Calculations on LaCoO3 in Imma (at 6 GPa) with SOGGA yield an electronic density of states near the Fermi level (within about 0.2 eV) of 0.720 states/eV per atom, a spin polarization P close to the Fermi level of -60.07 % and a max. atomic spin moment m$_{s}$ of 0.913 μ_B.
Calculations on MnBSn in P2$_{1}$/m with PET-OMat-S (machine-learned potential) yield a bulk modulus B$_{0}$ of 70 GPa.